DFT results

Within CHGNet 0.3.0 (machine-learned potential), the (001) facet of Br2 I4 Rb2 Tc1 [C2/m] (12.6 Å film) (remark: doubtful: a label or description may not fit the structure that was computed) is found to have a surface energy of 0.02 J/m2.

The (001) facet of Mo1 O6 V2 [P42/mnm] (16.5 Å film) was studied in HSE06 (remark: doubtful: it includes the strain energy of another functional's geometry), where its surface energy equals -1.37 J/m2.

The (11-20) surface of Pb2CdSTe2 [P-3m1] (4.3 Å film) was studied in r2SCAN, where its surface energy equals 0.14 J/m2.

The (101) facet of Ag1 Cu9 [P4/mmm] (10.2 Å film) was studied in EAM (force field), where its surface energy equals 1.35 J/m2.

Within HSE03+SOC, the (11-20) facet of In3 Te1 [R-3m] (8.2 Å film) (remark: doubtful: it includes the strain energy of another functional's geometry) is found to have a surface energy of 0.28 J/m2.

The (11-20) facet of Hg1 Mg1 Te4 Zn2 [P3m1] (11.0 Å film) was studied in PET-OMat-S+D3(BJ) (machine-learned potential), where its surface energy equals 0.34 J/m2.

Within EAM (force field), the (001) surface of Co2Pd3Ni4 [C2/m] (5.5 Å film) is found to have a surface energy of 1.75 J/m2.

Within PBEsol, the (001) facet of potassium trichloride [P-1] (22.8 Å film) is found to have a surface energy of 0.06 J/m2.

Within vdW-DF3-opt1, the (110) facet of In2 La3 Zn1 [P4/mmm] (10.6 Å film) (remark: doubtful: it includes the strain energy of another functional's geometry) is found to have a surface energy of 0.93 J/m2.

The (10-10) surface of β-Cr2N [P-31m] (8.2 Å film) was studied in HSE12s (remark: doubtful: it includes the strain energy of another functional's geometry), where its surface energy equals 2.54 J/m2.

The (11-20) facet of C1 Sc3 [R-3m] (8.2 Å film) was studied in r2SCAN, where its surface energy equals 1.59 J/m2.

The (11-20) surface of SnGe3 [R-3] (5.2 Å film) was studied in PBEsol, where its surface energy equals 0.59 J/m2.

The (110) facet of Al4 Ni3 Ru1 [P4/mmm] (10.4 Å film) was studied in r2SCAN, where its surface energy equals 1.87 J/m2.

Within PBEsol, the (110) facet of Co2 Mg1 Zr3 [P4/mmm] (4.3 Å film) is found to have a surface energy of 1.36 J/m2.

The (010) facet of Au1 Fe1 Sb4 [P21/c] (12.8 Å film) was studied in PBEsol, where its surface energy equals 0.72 J/m2.

The (010) facet of Co1 Fe1 Pt2 [Cm] (8.0 Å film) was studied in PBEsol, where its surface energy equals 2.44 J/m2.

Within HSE06, the (10-10) facet of Al1 Si1 Y1 [P-62m] (18.1 Å film) (remark: doubtful: it includes the strain energy of another functional's geometry) is found to have a surface energy of 1.24 J/m2.

Within optB86b-vdW, the (110) facet of Ag1 Ca3 Pd2 [P4/mmm] (10.0 Å film) (remark: doubtful: it includes the strain energy of another functional's geometry) is found to have a surface energy of 0.84 J/m2.

The (0001) facet of niobium(III) oxide [R-3] (9.6 Å film) was studied in PET-OMat-S (machine-learned potential), where its surface energy equals 1.64 J/m2.

Within HISS+SOC, the (100) facet of K2NiF4-type distrontium ruthenate (7.7 Å film) (remark: doubtful: it includes the strain energy of another functional's geometry) is found to have a surface energy of 1.10 J/m2.

The (11-20) surface of PbS [P63/mmc] (8.1 Å film) was studied in vdW-DF-cx (remark: doubtful: it includes the strain energy of another functional's geometry), where its surface energy equals 0.51 J/m2.

The (001) surface of InI2 [Pnna] (5.5 Å film) was studied in r2SCAN, where its surface energy equals 0.04 J/m2.

Within PET-OMAD-S (machine-learned potential), the (10-10) facet of Al1 Mg1 Y1 [P63/mmc] (17.4 Å film) is found to have a surface energy of 1.33 J/m2.

Within optB88-vdW, the (001) facet of Cu1 Rb1 Te3 [C2/c] (11.5 Å film) (remark: doubtful: it includes the strain energy of another functional's geometry) is found to have a surface energy of 0.34 J/m2.